DFT results

Q: What does r2SCAN give for an O atom (bonded to 1 In, 1 Ga and 2 Zn; 3.50 Å from the defect) at interstitial H (charge +1; as a hydroxyl; nearest metals Zn at 2.4 Å, Zn at 2.5 Å, In at 2.6 Å, Ga at 2.9 Å and In at 3.0 Å) in amorphous InGaZnO4 generated with a cooling rate of 3 K/ps (remark: not checked against measurements; a learned potential made the glass; includes a lasting rearrangement of the glass; without the cell's charged background, about 0.2 eV higher per unit of positive charge; with the core hole its sign may differ)?
A: The initial-state O 1s binding-energy shift (relative to its element's mean in the defect-free film) is 0.25 eV and the initial-state O 1s binding-energy shift (relative to the same atom without the defect) is 0.08 eV.